Calculated properties

(10-10) surface of β-Si<sub>3</sub>N<sub>4</sub> bearing 4.5 NH<sub>2</sub> and 4.5 NH per nm², after 4.5 NH<sub>2</sub> per nm² were replaced by F, 1.32 nm^2 surface supercell
functional: r2SCAN+rVV10
remark: from a provisional projection
⟨ICOHP⟩ of F–Si bonds, added F bound to 1 Si: -8.79 eV
mean fluorine–silicon bond order (ICOBI) for added fluorine bound to 1 Si: 0.65